Simulation summary

At the HSE12s level, the (100) surface of TiTa2NbC4 (I-4m2) (8.8 Å film) (remark: doubtful: it includes the strain energy of another functional's geometry) shows an E_surf of 1.70 J/m2.